Crystal	Space group	Case	Functional	Substitution energy [eV]
Ta2CrRu	Fm-3m	Au substituting for Ru, 1 in 8	PBEsol	2.05